Calculated properties

1. one Cd atom on free-standing monolayer 1H-MoTe2 with one Te vacancy in the upper face: r2SCAN+rVV10 (remark: this method missed its lab check) binding energy at the most stable site, relative to the free atom (positive = bound) 1.50 eV, saddle-point energy for permeation relative to the free atom 1.86 eV, lowest-energy-site energy with respect to bulk cadmium -0.18 eV, relative energy of the pass-through transition state (zero: Cd atom in its bulk) 3.19 eV, energy of the lowest-energy site referenced to the adatom on the pristine sheet -1.26 eV, ETS for penetration vs. adatom on the pristine sheet 2.11 eV
2. wurtzite GaN (P63mc), B on Ga's site next to Sn on Ga's site, charge +1, atom: N with 1 B at 1.69 Å, 2 Ga at 2.02 to 2.03 Å and 1 Sn at 2.08 Å, 1.7 Å from the defect: r²SCAN ground-state Bader charge of N -1.68 e, Δq_Bader(N) relative to the pristine bulk -0.07 e
3. reaction NiCp(NO)* → Ni(cyclo[CCHCHCHCH])(NO)* + H* on Al/Ni-terminated NiAl(110) precovered with 4.3 C2H5 per nm², cell cross-section 0.94 nm^2: RPBE//rev-vdW-DF2 (remark: the layer rearranges into a higher form than its reference, and a lower one may exist; the barrier may be too high, as the path starts above the reactants' lowest state; the reactant is unbound in this method, so this means little) reaction barrier measured from the adsorbed reactant 2.10 eV
4. monolayer MoS₂ with 2.9 Cl per nm² added, recoil ejection of Cl from the surface, Cl sitting 4.29 Å below the top atom, 2-fold coordinated to substrate Mo, kicked straight out along the normal, lateral cell area 1.40 nm², 0 K: r²SCAN (remark: not checked against measurements) E_removal (neutral Cl to infinite separation, unrelaxed) 3.49 eV
5. gas-phase ligand exchange SiH(N(CH3)2)3 + Zn(C2H5)2 → SiH(CH2CH3)(N(CH3)2)2 + Zn(N(CH3)2)(C2H5): transition-state theory with Eckart tunneling on PBE0-D3(BJ)//ωB97X-D3(BJ) (remark: not checked against measurements) log₁₀ of the rate coefficient in cm³ molecule⁻¹ s⁻¹ at 100 °C in the high-pressure limit -29.6, log₁₀ of the rate coefficient in cm³ molecule⁻¹ s⁻¹ at 200 °C in the high-pressure limit -27.0, log₁₀ of the rate coefficient in cm³ molecule⁻¹ s⁻¹ at 300 °C in the high-pressure limit -25.2, log₁₀ of the rate coefficient in cm³ molecule⁻¹ s⁻¹ at 400 °C in the high-pressure limit -24.0
6. RuTi (Pm-3m, cubic), Zn substitutional on Ru: r²SCAN (remark: not checked against measurements) solution energy of Zn relative to bulk Zn and bulk Ru 1.48 eV
7. beta-trisilicon tetranitride (P6₃/m, hexagonal), C–H defect pair (C_N–Hᵢ), on N bonded to 3 Si at 1.74 Å on average, magnetization 1 μB per cell at charge -1 and 0 μB per cell at charge -2, not the lowest-energy form at charge -1: HISS (remark: one charge is never the lowest (negative U); the pair isn't bound at some charges; one vibration describes it poorly; such values missed their lab check) electron–phonon coupling strength (Huang–Rhys factor) in charge state -1, from the geometry of charge state -2 7.5, effective phonon energy at charge -1, -1/-2 configuration coordinate 224 meV, electron–phonon coupling strength (Huang–Rhys factor) in charge state -2, from the geometry of charge state -1 22, effective phonon energy at charge -2, -1/-2 configuration coordinate 164 meV, photoluminescence linewidth at 0 K for recombination of a valence-band hole with the defect in charge state -2 0.53 eV
8. α-cristobalite SiO₂(101) with a surface NH₂ density of 4.9 nm⁻², etch step (*O)3Si(NH2) + H2O(g) → (*O)2Si(NH2)(OH) + *OH (H2O breaking the Si-O back bond), supercell cross-section 1.63 nm²: r2SCAN+rVV10 (remark: the surface is metastable, as it has a lower form) outward supercell dipole with surface-bound products minus that of the starting surface 0.00 e Å